Calculations on zinc-blende CdTe [F-43m] with PBEsol, with HSE06's band energies yield an acoustic phonons' share of the holes' resistance, to the nearest 5% of 10 %, a momentum relaxation time of holes of 33 fs, a hole mobility from full matrix elements, along the best axis of 110 cm²/(V s), a size of the Seebeck coefficient with 10¹⁸ holes per cm³, by that model of 450 μV/K, a holes' density-of-states mass on HSE06's bands of 0.79 mₑ and a weighted hole mobility, the mobility times the density-of-states mass to the power 3/2 of 77 cm²/(V s).

Calculations on BeSiSb2 [I-42d, no. 122] (carriers: holes) with PBEsol, with HSE06's band energies yield an acoustic phonons' share of the holes' resistance, to the nearest 5% of 30 % and a holes' density-of-states mass on HSE06's bands of 0.40 mₑ.

Calculations on wurtzite BeTe (carriers: holes) with PBEsol, with HSE06's band energies yield an acoustic phonons' share of the holes' resistance, to the nearest 5% of 20 % and a holes' density-of-states mass on HSE06's bands of 0.38 mₑ.

Calculations on zircon VTbO4 with PBEsol, with HSE06's band energies yield an acoustic phonons' share of the holes' resistance, to the nearest 5% of 5 %, a momentum relaxation time of holes of 5 fs, a hole mobility along c, where the crystal is tetragonal, trigonal or hexagonal of 1 cm²/(V s), a hole mobility from full matrix elements, along the best axis of 2 cm²/(V s), a size of the Seebeck coefficient with 10¹⁸ holes per cm³, by that model of 670 μV/K and a holes' density-of-states mass on HSE06's bands of 6.10 mₑ.

Calculations on WSeS [P-6m2, no. 187] (carriers: holes) with PBEsol, with HSE06's band energies yield an acoustic phonons' share of the holes' resistance, to the nearest 5% of 70 % and a holes' density-of-states mass on HSE06's bands of 0.62 mₑ.

Calculations on Al2GeTe [I-42d] (carriers: holes) with PBEsol, with HSE06's band energies yield an acoustic phonons' share of the holes' resistance, to the nearest 5% of 5 % and a holes' density-of-states mass on HSE06's bands of 0.38 mₑ.

With PBEsol, with HSE06's band energies, we obtain for ordered CdGe0.5Si0.5P2 [I-4, no. 82] (carriers: holes) an acoustic phonons' share of the holes' resistance, to the nearest 5% of 10 % and a holes' density-of-states mass on HSE06's bands of 0.44 mₑ.

With PBEsol, with HSE06's band energies, we obtain for CuBTe2 [I-42d, no. 122] (carriers: holes) an acoustic phonons' share of the holes' resistance, to the nearest 5% of 20 % and a holes' density-of-states mass on HSE06's bands of 0.38 mₑ.